Calculated properties

Formula  Space group  System  Functional  Theoretical smallest direct gap [eV]  experiment
NaBrF  #139  on the lattice of NaClF  B1WC  2.161  -
HgCl2  Pnma  +1.5% biaxial strain in the (100) plane  RS-DDH  5.481  unstrained HgCl2 (Pnma): band gap 4.4 eV